Computed values

bilayer of MoSSe (Se-Mo-S from the bottom) on MoSSe (S-Mo-Se from the bottom) midway between AbA BcB and AbA CaC stacking, stacking written from the bottom layer up, anion sites capitalized, field D/ε0 applied normal to the layers, positive toward the top, no relaxation in the field by LDA (remark: not checked against measurements) → relative energy with respect to AbA BcB stacking at a field of 2 V/nm 16.97 meV per unit cell
surface reaction NH₂_ads + O_ads → NH_ads + OH_ads on Si-terminated C54-TiSi₂(111) by harmonic transition-state theory on rev-vdW-DF2 (remark: this method missed its lab check on barriers; the surface itself rearranges) → common logarithm of the rate constant of the forward reaction in s⁻¹ per site, at 200 °C and unit coverages 4.9, common logarithm of the rate constant of the forward reaction in s⁻¹ per site, at 300 °C and unit coverages 6.2, common logarithm of the rate constant of the forward reaction in s⁻¹ per site, at 400 °C and unit coverages 7.2, log10 of the reverse rate coefficient in s⁻¹ per surface site at 300 °C, for unit coverages of the reacting species 10.9
uncharged 180° domain wall in an SnS-type monolayer of SnS, at +2% strain along the armchair axis with the other axis held, started between two rows, two walls per 10 cells by PBEsol (remark: not checked against measurements; the walls overlap; the wall may be at a saddle, and functionals differ widely) → σ_DW (negative if stripe domains are more stable) 12.32 meV/Å, peak polar displacement between the walls normalised to that of the uniformly polarised layer 0.84
interface between two C40 VSi₂(0001) slabs with 2.8 interfacial O atoms per nm², stack given from the bottom upwards, close-packed rows aligned by RPBE (remark: the same calculation in r2SCAN missed its lab check; an idealized interface) → W_sep at the weakest cut 2.40 J m⁻²
cubic HfO₂ (111) slab model (space group P-43m, 5 cation layers, no substrate), at -3% biaxial strain, bare, held to its symmetry by r2SCAN+rVV10 (remark: not checked against measurements; keeps its phase only while its symmetry is held) → surface formation energy (mean of both faces, relative to the equally strained crystal) 1.20 J m⁻², total energy referenced to the zero-strain bulk monoclinic phase (space group P21/c) 514.1 meV per cation, excess energy over the most stable geometry identified for the same slab 5 meV per cation, vacuum level difference between the polar faces (positive minus negative) -0.58 eV
TaSi₂ (tantalum disilicide) (space group P6₂22), vacancy-assisted Cu migration, occupying the Si lattice site, associated with a missing Si atom by optB86b-vdW on r2SCAN geometries (remark: not checked against measurements) → E_b(solute–vacancy), with E_b > 0 for attraction -0.12 eV
amorphous SiO₂ surface with an OH density of 4.1 nm⁻², reaction O-H* + HfCp(NMe2)3 → O-Hf(C5H5)(NMe2)2* + HNMe2 (HfCp(NMe2)3 = (cyclopentadienyl)tris(dimethylamido)hafnium) at a full inhibitor layer of (dimethylamino)trimethylsilane (bound by SiMe3(NMe2) + H* → SiC3H9* + C2H7N; 2.8 per nm²), lateral cell area 1.45 nm², under 10 Pa of gas by transition-state theory on ωB97M-V//r2SCAN+rVV10 (remark: not checked against measurements; a spectator ligand has slipped on or left its metal; from a constrained structure, not a true saddle; one patch of a glass that a learned potential made; the slab has a lower form; with estimated vibrations) → log10(r_net / s⁻¹) per site at 150 °C, competing reactions neglected -20.4, log10(r_net / s⁻¹) per site at 250 °C, competing reactions neglected -17.4, log10(r_net / s⁻¹) per site at 350 °C, competing reactions neglected -15.4
AlTa₃C₂ MAX phase, DFT-r2SCAN optimised crystal structure by r2SCAN + Boltzmann transport with a constant mean free path (remark: this method missed its lab check; the bands' parts of the mean Hall coefficient nearly cancel, so unequal scattering could change even its sign) → 295 K ordinary Hall coeff. (low field, B along a, − for electrons, + for holes) 6.99 ×10⁻¹⁰ m³/C, ordinary Hall coefficient R_0 in the low-field limit (T = 295 K, H ∥ c, negative for electrons) -59.2 ×10⁻¹⁰ m³/C, direction-averaged ordinary low-field Hall coefficient R_H at 295 K (negative for electrons) -15.1 ×10⁻¹⁰ m³/C
gas-phase DEA channel SiF₂(OH)₂ + e⁻ → SiF₂(OH)⁻ + OH by B2GP-PLYP-D3(BJ)//ωB97X-D3(BJ) (remark: not checked against measurements) → E_th (thermochemical, 0 K) 3.92 eV
Ru (space group P63/mmc), Ir on Ru's site at the I2 stacking fault on (0001) by PBEsol on r2SCAN geometries (remark: not checked against measurements) → E_seg at the site nearest the fault plane, negative for binding -0.106 eV
gas-phase dissociative ionization e⁻ + GeMe(CF3) → GeMe + CF3⁺ + 2 e⁻ by B2GP-PLYP-D3(BJ)//ωB97X-D3(BJ) (remark: not checked against measurements) → E_th (thermochemical, 0 K) 11.83 eV
GaSb (gallium(III) antimonide) (space group F-43m), slip by 1/6[11-2] on the (111) plane, glide set, ε_∥ = −2% (biaxial, in the slip plane, tension positive) by r2SCAN → Burgers vector magnitude of the slip 2.454 Å
the gas-phase dissociative electron attachment e⁻ + Co(EtCp) → Co⁻ + EtCp by PBE0-D3(BJ)//ωB97X-D3(BJ) (remark: not checked against measurements) → E_th (thermochemical, 0 K) 1.82 eV
hydroxylated anatase TiO2(001), with 4.7 terminal OH per nm², N atom (in C6H6N; bonded to H and C, and to Ti of the surface) of the adsorbed product of the step OH* + aniline → NHPh* + H2O, coverage 0.78 per nm² by HSE06 ΔSCF on r2SCAN+rVV10 geometries (remark: the real surface's full reconstruction is left out; the product may have lower forms) → N 1s core-electron binding energy (CEBE) from the adsorbate-free substrate's vacuum level on a scale anchored to one measured line 403.04 eV
surface reaction Ti(NH₃)F₂_ads → Ti(NH₃)F_ads + F_ads on TiN(100), N/Ti termination by RPBE//rev-vdW-DF2 (remark: the top lies below the separated reactants or products) → energy barrier for the surface reaction from the adsorbed initial state 1.21 eV
dissociative electron ionisation of an isolated MnCl(CO)₄ molecule into Mn(CO)₄⁺, atomic chlorine and 2 outgoing electrons by r2SCAN-D4//ωB97X-D3(BJ) (remark: not checked against measurements; a ground state's spin is unsure) → E_th (thermochemical, 0 K) 11.72 eV
clean (10-10)-oriented AlN surface, F atom (bonded to Al of the surface; F-surface Al 1.69 Å; one of 2 alike) of reacted SF6 (split into F3S (on N) and 3 × F (on Al)), adsorbate coverage of 1.08 per nm² by r2SCAN on r2SCAN+rVV10 geometries (remark: other products may be lower) → net Bader charge of the fluorine atom in the ground state -0.87 e, Bader charge of F with the core hole (hole charge included) -0.03 e, adsorbate's uptake of Bader electrons in response to core ionisation (overstates the charge transfer) 0.15, spread of the F 1s initial-state shifts across like atoms (highest minus lowest) 0.08 eV
gas-phase dissociative ionization e⁻ + Mo(CO)2(CNMe) → Mo(CO)2⁺ + CNMe + 2 e⁻, CNMe: methyl isocyanide by r2SCAN-D4//ωB97X-D3(BJ) (remark: not checked against measurements) → E_th (thermochemical, 0 K) 10.01 eV
In(SH)⁺ + SH + 2e⁻ channel in electron ionization of gas-phase In(SH)₂ by PBE0-D3(BJ)//ωB97X-D3(BJ) (remark: not checked against measurements) → E_th (thermochemical, 0 K) 9.92 eV
amorphous InGaZnO4 of low density (5.24 g/cm³), Zn atom (bonded to 4 O; to 5 O without the defect; 2.65 Å from the defect) at an O vacancy holding one H (charge +1; as H on metal; the missing O was bonded to 2 Ga and 1 Zn; nearest metals Ga at 1.9 Å, Zn at 2.7 Å, Ga at 3.1 Å, Zn at 3.2 Å and Ga at 3.3 Å) by r2SCAN (remark: such values missed their lab check; a learned potential made the glass) → ⁶⁷Zn C_Q 15.6 MHz, quadrupolar asymmetry 0.88
amorphous ternary oxide containing gallium and zinc in a mole ratio of 2 to 1, Ga atom (neighbours O at 1.83, 1.88 and 1.90 Å; H at 1.84 Å; nearest metal Ga at 2.75 Å; 1.64 Å from the defect) at an O vacancy holding one H (charge 0; as H on metal; the missing O was bonded to 3 Ga; nearest metals Ga at 1.6 Å, Ga at 1.9 Å, Ga at 2.1 Å, Ga at 3.6 Å and Ga at 3.6 Å) by HSE06 on r2SCAN geometries (remark: a learned potential made the glass; this form is never the stable one in HSE06) → s-like net spin within the atom's PAW radius 0.053 electrons, p-projected spin density integrated over the atomic PAW sphere 0.054 electrons, d-projected spin population within the atomic PAW sphere 0.013 electrons
t-Hf₀.₅Zr₀.₅O₂ (101) slab in vacuum (P42/nmc, 6 cation layers), indexed on a 3.6 × 3.6 × 5.2 Å cell, Hf and Zr in alternate planes, bare, doped with 1 Si for Hf per 45 Å² cell, dopants in the middle layers by LDA on r2SCAN+rVV10 geometries (remark: not checked against measurements) → reaction energy for Si doping from alpha-cristobalite, expelling monoclinic-phase HfO₂ 0.581 eV per Si, absolute difference in vacuum-level step between the doped and undoped films 0.07 eV
antipolar orthorhombic (Pbca) HfO₂ co-doped with 3.12 cat.% Sc and 3.12 cat.% Nb, stress-free, Hf₃₀ScNbO₆₄ SQS supercell, one configuration by r2SCAN+rVV10 → average QTAIM atomic charge of Sc 2.14 e, average QTAIM atomic charge of Hf 2.73 e, average QTAIM atomic charge of Nb 2.88 e, average QTAIM atomic charge of O -1.36 e
the gas-phase reaction Si(OiPr)4 → Si(OH)(OiPr)3 + propene by PBE0-D3(BJ) (remark: not checked against measurements) → ΔrH(298 K) 73.0 kJ/mol, reaction entropy at a temperature of 298 K and a pressure of 1 bar 200 J/(mol K)
unsupported (001) nanosheet comprising 6 cationic layers of orthorhombic Pca21-Hf₀.₅Zr₀.₅O₂, polar axis c, Hf and Zr in alternate planes, at +3% biaxial strain, with 1 × (OH⁻ added on the positive face and H⁺ added on the negative face) per 28 Å² cell by r2SCAN+rVV10 (remark: not checked against measurements) → d_1,2 (cation layers numbered from the P+ surface) 2.349 Å, d_2,3 (cation layers numbered from the P+ surface) 2.454 Å, d_3,4 (cation layers numbered from the P+ surface) 2.457 Å, d_4,5 (cation layers numbered from the P+ surface) 2.534 Å, d_5,6 (cation layers numbered from the P+ surface) 2.424 Å
TaN (tantalum mononitride) (space group P-6m2), vacancy-assisted W migration, occupying the Ta lattice site, associated with a missing Ta atom by optB86b-vdW on r2SCAN geometries (remark: not checked against measurements) → E_b(solute–vacancy), with E_b > 0 for attraction 0.23 eV
RhZrP (space group Pnma), r²SCAN meta-GGA geometry, axes labelled c, a, b from longest to shortest by LAK (remark: its Fermi surface is small, so slight doping could change this greatly) → average carrier speed at the Fermi level 3.19 ×10⁵ m/s
Al₃Ti (titanium trialuminide) (space group I4/mmm), Ti self-interstitial (Tiᵢ), TiAl3 prototype, Pearson symbol tI8 by r2SCAN (remark: a host atom left its site as it relaxed) → Ω_rel (supercell size: 256 sites) 26.7 Å3, distance from the point-defect atom to the closest aluminum atom 2.47 Å
OH adsorbed on the Rh(111) surface precovered with 6.0 × 10^14 CO/cm², slab area 1.01 × 10⁻¹⁴ cm² per cell by rev-vdW-DF2 (remark: this method missed its lab check on clean surfaces) → E_f (vs. H₂O(g), H₂(g)) -0.06 eV, shift in adsorption energy vs. the clean surface (positive if weaker) -0.04 eV
gas-phase DEA channel GaH₃(AsH₃) + e⁻ → GaH₃⁻ + AsH₃ by r2SCAN-D4//ωB97X-D3(BJ) (remark: not checked against measurements) → E_th (thermochemical, 0 K) -0.02 eV
gas-phase reaction TiCp(OMe)3 + HF → TiCpF(OMe)2 + MeOH by CCSD(T)//PBE0-D3(BJ) (remark: not checked against measurements; the reactants first form a complex; the barrier from the reactants' complex may be much higher) → enthalpy of activation at 298 K (one step, relative to separated reactants) -13.4 kJ/mol
polar orthorhombic (Pca21) Hf0.5Zr0.5O2 with Ba on 6.25% of the cation sites and Ta on 12.5% of the cation sites, stress-free, one quasi-random Hf13Zr13Ta4Ba2O64 cell by PBEsol (remark: not checked against measurements) → one third of the trace of the optical dielectric tensor 5.44